DFT results

crystal & symmetry & functional & result \\
\hline
tetragonal Zr$_4$IrAg & P4/mmm, no. 123 & DFT-r2SCAN & unscreened plasma energy of free electrons 3.51 eV; least unscreened plasma energy over polarisations 2.30 eV; lowest plasmon 12.75 eV; plasmonic quality −ε1/ε2 at 633 nm 0.02; sunlight absorbed by an opaque piece 39 %; daylight through a 10 nm film 18 % \\
tetragonal Sc$_4$Ir$_3$In & P4/mmm, no. 123 & DFT-r2SCAN & unscreened plasma energy of free electrons 4.37 eV; least unscreened plasma energy over polarisations 3.78 eV; lowest plasmon 13.22 eV; plasmonic quality −ε1/ε2 at 633 nm 0.35; sunlight absorbed by an opaque piece 43 %; daylight through a 10 nm film 46 % \\
rhombohedral Ag$_4$SnP$_{10}$ & R3m, no. 160 & DFT-r2SCAN & interband ε2 (3 eV) 10; interband ε2 (5 eV) 12 \\
cubic TiFePtGa & F-43m, no. 216 & DFT-r2SCAN & largest spin moment within a sphere 2.19 μB \\
rhombohedral calcium tetrafluoroborate & R-3, no. 148 & r²SCAN+rVV10 & hole mass (in the ab plane) 13 m_e; hole mass (along c) 17 m_e \\
Zn2(TeO3)Cl2 & Pccn & r²SCAN+rVV10 shifted to the HSE06 gap & refractive index at long wavelengths 1.85; electronic permittivity 3.40; refractive index at 589 nm 1.88; birefringence at long wavelengths 0.023; birefringence at 589 nm 0.026; Abbe number 31 \\
cubic La$_4$CoAl & F-43m, no. 216 & DFT-r2SCAN & electrons per atom (filled shells, La 5d) 2.3; band centre from the Fermi level (filled shells, La 5d) -1.41 eV; electrons per atom (filled shells, La 4f) 0.2; band centre from the Fermi level (filled shells, La 4f) -1.09 eV; electrons per atom (filled shells, Co 3d) 7.9; band centre from the Fermi level (filled shells, Co 3d) -1.57 eV \\
triclinic C$_{10}$H$_{16}$N$_4$O$_8$P$_2$ & P-1, no. 2 & r²SCAN+rVV10 shifted to the HSE06 gap & refractive index at long wavelengths 1.80; electronic permittivity 3.24; refractive index at 589 nm 1.91; birefringence at long wavelengths 0.529; birefringence at 589 nm 0.752; onset of direct absorption at 1 per μm 2.94 eV \\
triclinic La$_3$RuCu & P-1, no. 2 & DFT-r2SCAN & electrons per atom (filled shells, Cu 3d) 9.7; band centre from the Fermi level (filled shells, Cu 3d) -3.21 eV \\
Sr4N2Cl5 & Immm & r²SCAN+rVV10 & nearest neighbours (N–N) 1.34 Å; nearest neighbours (Sr–N) 2.47 Å; nearest neighbours (Sr–Cl) 2.91 Å \\
triclinic Y$_4$Ni$_3$FeO$_{12}$ & P-1, no. 2 & r²SCAN+U & electrons per atom (filled shells, O 2p) 5.0; band centre from the Fermi level (filled shells, O 2p) -3.05 eV \\
Y5P4Se & C2/m & DFT-r2SCAN & mean Bader charge (Y) 1.84 e; mean Bader charge (P) -1.93 e; mean Bader charge (Se) -1.47 e \\